First-principles data

Within LDA, Ge3OZr5 (No. 193) is found to have a density of states within about 0.4 eV of the Fermi level of 0.448 states/eV per atom.
Within rev-vdW-DF2, MgRh2Bi4 (R-3m) is found to have a density of states within about 0.4 eV of the Fermi level of 0.542 states/eV per atom.
Within PBEsol, Mg2CuAl (P4mm) is found to have a density of states within about 0.4 eV of the Fermi level of 0.356 states/eV per atom.
Ti3TaC2 (P63/mmc) was studied in r2SCAN+SOC, where its density of states within about 0.4 eV of the Fermi level equals 0.581 states/eV per atom.
A Te atom occupying a S lattice site in 2H-S2Ta (No. 194) (1 out of 16) was studied in HSE06+D3(BJ) (remark: doubtful: the cells may differ in a second way, such as a distortion that only some of them made, so their differences needn't come from the stated change), where its density of states within about 0.4 eV of the Fermi level equals 0.414 states/eV per atom.
Within r2SCAN+rVV10, Pt substituting for Rh in Ca2RhNiGe2 (P-4m2) (1 in 4) is found to have a density of states within about 0.4 eV of the Fermi level of 0.736 states/eV per atom.
Within MS0, PtCu2Zn3 (P-3m1) (remark: doubtful) is found to have a density of states within about 0.4 eV of the Fermi level of 0.283 states/eV per atom.
Within HSE06, a neutral Sr vacancy in SrPd2InSi (P4/nmm) (30-atom cell) is found to have a density of states within about 0.4 eV of the Fermi level of 0.417 states/eV per atom.
A neutral Pt-site vacancy (next to 4 Mg, 4 Pt and 4 Zr) in Mg2Pt3Zr (No. 123) (simulation box of 24 atoms) was studied in WC, where its density of states within about 0.4 eV of the Fermi level equals 0.537 states/eV per atom.
An In atom occupying a Sb lattice site in C2CuSbSc4 (No. 187) (1 out of 4) was studied in LDA, where its density of states within about 0.4 eV of the Fermi level equals 0.500 states/eV per atom.
Within PBEsol, Ba3Fe2O9Ru (No. 164) is found to have a density of states within about 0.4 eV of the Fermi level of 0.441 states/eV per atom, a spin polarisation near the Fermi level of 26.18 % and a largest spin moment on one atom of 2.931 μB.
Al4Co4Rh2Ru2TaTi3 (No. 42) was studied in r2SCAN, where its density of states within about 0.4 eV of the Fermi level equals 0.657 states/eV per atom.
C2PS3Y6 (No. 12) was studied in vdW-DF2, where its density of states within about 0.4 eV of the Fermi level equals 0.182 states/eV per atom.
Within r2SCAN+rVV10, In6SSe7 (No. 166) (middle dopant–dopant configuration) is found to have a density of states within about 0.4 eV of the Fermi level of 0.169 states/eV per atom.
Within HSE06, Cu2Yb (No. 194) is found to have a density of states within about 0.4 eV of the Fermi level of 0.403 states/eV per atom.
Within r2SCAN, Cl substituting for F (next to 1 Co) in BiCo2F9 (P321) (1 in 27) (remark: not the ground state; doubtful: the cells may differ in a second way, such as a distortion that only some of them made, so their differences needn't come from the stated change) is found to have a density of states within about 0.4 eV of the Fermi level of 0.067 states/eV per atom and a spin polarisation near the Fermi level of -76.46 %.
Within PBEsol, a Mn atom occupying a vanadium lattice site in paramontroseite O2V (1 out of 8) is found to have a density of states within about 0.4 eV of the Fermi level of 0.519 states/eV per atom, a spin polarisation near the Fermi level of 68.54 %, a net spin moment of the cell of 9.999 μB and a largest spin moment on one atom of 2.860 μB.
A Pb atom occupying an In lattice site in HfInPd2 (No. 123) ((001) biaxial strain ε∥ = +1.6% (ordered-cell indexing), 1 of 8 sublattice sites) was studied in rev-vdW-DF2, where its density of states within about 0.4 eV of the Fermi level equals 0.508 states/eV per atom.
A neutral Pt-site vacancy (next to 10 Pt and 2 Sc) in Pt7Sc (No. 225) (simulation box of 32 atoms) was studied in PBEsol, where its density of states within about 0.4 eV of the Fermi level equals 0.930 states/eV per atom.
Within SOGGA, a neutral Sr-site vacancy in Ga3Ge2PtSr3 (No. 157) (simulation box of 27 atoms) is found to have a density of states within about 0.4 eV of the Fermi level of 0.419 states/eV per atom.
Within r2SCAN+SOC, a neutral Bi-site vacancy in BiMgPt6 (No. 123) (simulation box of 32 atoms) is found to have a density of states within about 0.4 eV of the Fermi level of 0.684 states/eV per atom.
Within SCAN, Bi2S2Te (No. 69) is found to have a density of states within about 0.4 eV of the Fermi level of 0.469 states/eV per atom.
Within rSCAN, In (I4/mmm) is found to have a density of states within about 0.4 eV of the Fermi level of 0.479 states/eV per atom.
Pt3Sc2Sn (No. 164) was studied in PBEsol, where its density of states within about 0.4 eV of the Fermi level equals 0.485 states/eV per atom, its shear modulus (Hill average) equals 26.55 GPa, its Young's modulus (Hill average) equals 75.24 GPa, its elastic constant C11 equals 224.5 GPa, its elastic constant C12 equals 134.3 GPa and its elastic constant C13 equals 110.0 GPa.